Calculated properties

the first transition state in the aqueous cleavage of the Ge-O bond of GeH2(GeH3)-OH (a cluster model of germanium) by H2O2 (keeping its O-O bond) (3 further explicit waters, etchant at 1 mol/L, associative path; at this point: Ge-O forms and 2 H transfers) was studied in B3LYP-D4/C-PCM, where its interatomic distance r(Ge-O) for the bond to the departing group equals 1.981 Å, its abs(ν_imag) equals 236 cm-1, its bond-forming Ge–O distance equals 2.155 Å and its angle θ between the incipient bond and the bond to the leaving group (LG) equals 172 °.

Within B3LYP-D4/C-PCM, the 2nd intermediate of Ge-O scission in GeO2 wet etching (etchant NH3, water solvent, cluster model Ge(OH)3-OGe(OH)3) (3 further explicit waters, etchant at 1 mol/L, associative path; at this point: adduct) is found to have an interatomic distance r(Ge-O) for the bond to the departing group of 1.858 Å, an interatomic distance between Ge and N in the new bond of 2.052 Å and a new bond–leaving group bond angle of 85 °.

the first intermediate of Ge–O bond scission in GeCl(OH)2-OGeH3 (GeO2 cluster model) by aqueous OH⁻ (3 further explicit waters, etchant at 1 mol/L, associative path; at this point: adduct) was studied in B3LYP-D4/C-PCM, where its interatomic distance r(Ge-O) for the bond to the departing group equals 1.833 Å.